Calculated properties

- CH2NCH adsorbed on Ni-terminated δ-Ni2Si(100) (axes b < a < c): rev-vdW-DF2 shortest bond from adsorbate C to surface Ni 1.91 Å, longest C-H bond length within the adsorbate 1.11 Å, longest C-N bond length within the adsorbate 1.36 Å
- CH3CH(CH2)OH adsorbed on Ni(111): rev-vdW-DF2 shortest bond from adsorbate C to surface Ni 1.96 Å, shortest bond from adsorbate O to surface Ni 2.05 Å, longest C-C bond length within the adsorbate 1.52 Å, C-O bond length within the adsorbate 1.47 Å
- CH3NCH adsorbed on the Al/Ni-terminated NiAl(110) surface: rev-vdW-DF2 shortest bond from adsorbate C to surface Ni 1.96 Å, shortest bond from adsorbate C to surface Al 2.25 Å, shortest bond from adsorbate N to surface Al 1.93 Å, shortest bond from adsorbate N to surface Ni 2.05 Å, longest C-H bond length within the adsorbate 1.11 Å, longest C-N bond length within the adsorbate 1.47 Å